Computed values

Q: What does MS-B86bl give for the (100) surface of ThRh2B2C (I4/mmm) (3.8 Å film)?
A: The work function is 3.99 eV.

Q: What does OFR2 give for a neutral strontium antisite on the indium site (Sr_{In}) (6-fold site) in In5Sr (F-43m, No. 216) (24-atom simulation cell, In-rich chemical potentials) (remark: doubtful: it includes the strain energy of another functional's geometry)?
A: The formation energy is 0.73 eV.